DFT results

lanthanum indium germanide La3In4Ge (I4/mcm) by DFT-PBEsol => average DOS within approximately ±0.4 eV of the Fermi level 0.625 states/eV per atom
Ba2Ag2PBi (P-6m2) by r²SCAN+D4 (remark: doubtful) => average DOS within approximately ±0.4 eV of the Fermi level 0.086 states/eV per atom
MoP (molybdenum phosphide) (P6_3/mmc) by DFT-PBEsol => average DOS within approximately ±0.4 eV of the Fermi level 0.416 states/eV per atom
hafnium niobium oxide HfNbO4 (Pmmn) by PW91 (remark: doubtful) => average DOS within approximately ±0.4 eV of the Fermi level 0.512 states/eV per atom
TiWBSe (P-6m2) by PBE+rVV10L => average DOS within approximately ±0.4 eV of the Fermi level 0.434 states/eV per atom
tungsten molybdenum nitride W6MoN7 (P-6m2), chlorine replacing nitrogen (Cl_N) (site 2 of 4), 14.3% Cl substitution by AM05 => average DOS within approximately ±0.4 eV of the Fermi level 0.491 states/eV per atom
tungsten tantalum sulfide WTaS4 (P-6m2), neutral tantalum on the tungsten site (Ta_W), supercell of 24 atoms by DFT (LDA) => average DOS within approximately ±0.4 eV of the Fermi level 0.442 states/eV per atom
calcium nickel hydride Ca2NiH4 (Cmmm) by RPBE => average DOS within approximately ±0.4 eV of the Fermi level 0.302 states/eV per atom
TaS2 (tantalum(IV) sulfide), phosphorus replacing sulfur (P_S) in a sheet, 1 in every 24 substituted by DFT-PBE => average DOS within approximately ±0.4 eV of the Fermi level 0.427 states/eV per atom
C15 Laves phase BaPd2 (Fd-3m), Cu substituting for Pd, 1 in 16 by vdW-DF-cx (remark: doubtful) => average DOS within approximately ±0.4 eV of the Fermi level 0.322 states/eV per atom
YCoGa5 intermetallic (P4/mmm), zirconium replacing yttrium (Zr_Y), 1 in every 4 substituted by DFT (r2SCAN) => average DOS within approximately ±0.4 eV of the Fermi level 0.316 states/eV per atom
WMoAgAl5 intermetallic (P4/mmm), indium replacing silver (In_Ag), 1 in every 4 substituted by DFT (r2SCAN) (remark: doubtful: the average over energy may be far from the value at the Fermi level itself, and can even change the other way) => average DOS within approximately ±0.4 eV of the Fermi level 0.253 states/eV per atom
Hf2SSe2Te (P3m1), iodine replacing tellurium (I_Te), 1 in every 4 substituted by rVV10 (remark: doubtful) => average DOS within approximately ±0.4 eV of the Fermi level 0.218 states/eV per atom
B2 CoFe, neutral cobalt on the iron site (Co_Fe), supercell of 32 atoms by DFT-PBEsol => average DOS within approximately ±0.4 eV of the Fermi level 0.769 states/eV per atom, degree of spin polarisation around EF -57.57 %, total magnetization of the cell 70.46 Bohr magnetons, highest spin magnetic moment among all atomic sites 2.745 Bohr magnetons
NiSc (P4/mmm), Pt substituting for Ni, under +3% of biaxial strain in the (001) plane, 25% Pt by DFT (r2SCAN) => average DOS within approximately ±0.4 eV of the Fermi level 0.648 states/eV per atom
3C-elemental silver, cobalt substitutional (Co_Ag), 1 in every 27 substituted by WC (remark: doubtful) => average DOS within approximately ±0.4 eV of the Fermi level 0.385 states/eV per atom
HgSiN2 (R3m), germanium replacing silicon (Ge_Si), 1 in every 7 substituted by PBE+D3 (remark: doubtful: the average over energy may be far from the value at the Fermi level itself, and can even change the other way) => average DOS within approximately ±0.4 eV of the Fermi level 0.111 states/eV per atom
Li4Sr intermetallic (P6_3/mmc), neutral missing strontium atom (V_Sr), supercell of 30 atoms by vdW-DF => average DOS within approximately ±0.4 eV of the Fermi level 0.604 states/eV per atom
niobium tungsten sulfide NbW3S8 (Pmm2) by PBE+D3(BJ) => average DOS within approximately ±0.4 eV of the Fermi level 0.228 states/eV per atom
PtIrPd2Ge2Si2 (Pm) by DFT-PBEsol => average DOS within approximately ±0.4 eV of the Fermi level 0.250 states/eV per atom, mixing enthalpy with respect to Pm PtPd3Ge2Si2 and Pm PtIr3Ge2Si2 -11.36 meV atom⁻¹
ordered Sn0.25Si0.25Ge0.5 (P3m1) by DFT (LDA) => average DOS within approximately ±0.4 eV of the Fermi level 0.075 states/eV per atom
hcp ruthenium metal (P6_3/mmc), gold substitutional (Au_Ru), 6.25% Au substitution by DFT-PBEsol => average DOS within approximately ±0.4 eV of the Fermi level 0.890 states/eV per atom
beta-Ti3Au (Pm-3n), neutral missing titanium atom (V_Ti), supercell of 32 atoms by DFT-PBEsol => average DOS within approximately ±0.4 eV of the Fermi level 1.160 states/eV per atom
PdSe (palladium(II) selenide) (P4_2/m), antimony replacing palladium (Sb_Pd) (site 2 of 3), 1 in every 16 substituted by DFT-PBEsol (remark: doubtful: the average over energy may be far from the value at the Fermi level itself, and can even change the other way) => average DOS within approximately ±0.4 eV of the Fermi level 0.256 states/eV per atom
ruthenium iridium oxide Ru3IrO8 (Pmmm) by DFT (LDA) => average DOS within approximately ±0.4 eV of the Fermi level 0.625 states/eV per atom
FeCo2Pt (Pmmm), neutral Fe-on-Pt antisite, 32-atom cell by r²SCAN+rVV10 => average DOS within approximately ±0.4 eV of the Fermi level 0.856 states/eV per atom, degree of spin polarisation around EF -69.58 %, total magnetization of the cell 58.36 Bohr magnetons, highest spin magnetic moment among all atomic sites 3.043 Bohr magnetons
barringerite (diiron phosphide) by DFT-PBE (remark: doubtful) => average DOS within approximately ±0.4 eV of the Fermi level 0.952 states/eV per atom, degree of spin polarisation around EF -40.49 %
hafnium titanium niobium nitride HfTiNbN3 (Imm2) by DFT (r2SCAN) => average DOS within approximately ±0.4 eV of the Fermi level 0.363 states/eV per atom
AcN (P63mc) by DFT (r2SCAN) => average DOS within approximately ±0.4 eV of the Fermi level 0.046 states/eV per atom
NbSnS3Se (P3m1) by DFT (LDA) => average DOS within approximately ±0.4 eV of the Fermi level 0.384 states/eV per atom
Ti2CN (R-3m), neutral Ti vacancy, 28-atom cell by DFT-PBEsol => average DOS within approximately ±0.4 eV of the Fermi level 0.217 states/eV per atom
AgAlTe2 (R-3m), neutral Ag-on-Al antisite, 52-atom cell by DFT-PBE => average DOS within approximately ±0.4 eV of the Fermi level 0.376 states/eV per atom